DFT results

Q: What does DFT-PBEsol give for Au₃Ag₂ (C2/m, monoclinic) (+2.4% biaxial strain parallel to (001)) (remark: without LO-TO splitting)?
A: The ω_max(Γ) is 157 1/cm.

Q: What does DFT-r2SCAN give for thortveitite-type scandium disilicate (remark: without LO-TO splitting)?
A: The ω_max(Γ) is 1160 1/cm.

Q: What does HISS give for LaCuS2 (P3m1) (remark: without LO-TO splitting)?
A: The ω_max(Γ) is 319 1/cm.

Task: estimate the DFT-PBEsol result for MoIrNiZn (I4̄m2, tetragonal) (remark: without LO-TO splitting).
Answer: ω_max(Γ) 244 1/cm

Q: What does DFT (LDA) give for NbRu2Al (Fm-3m) (+1.5% biaxial strain in the (001) plane) (remark: without LO-TO splitting)?
A: The ω_max(Γ) is 311 1/cm.

Task: estimate the PET-MAD-S 1.6 (machine-learned potential) result for Pd₉AlIn₂ (Immm, orthorhombic) (+1.6% biaxial strain parallel to (001)) (remark: without LO-TO splitting).
Answer: ω_max(Γ) 229 1/cm

Task: estimate the DFT-PBEsol result for Ba₃SrTa₂O₉ (P3̄m1, trigonal) (-1.2% biaxial strain parallel to (101̄0)) (remark: without LO-TO splitting).
Answer: ω_max(Γ) 838 1/cm

Q: What does DFT-HSE06 give for Ti₂Sn (P6₃/mmc, hexagonal) (-1.5% biaxial strain parallel to (0001)) (remark: without LO-TO splitting)?
A: The ω_max(Γ) is 294 1/cm.